Computed values

[vdW-DF-cx] Sn₂Ta₃SbO₁₂ [No. 1] (remark: doubtful: it includes the strain energy of another functional's geometry): SnSb₂O₆–SnTa₂O₆ mixing energy (C2/c endmembers as reference) = -7.341 meV per atom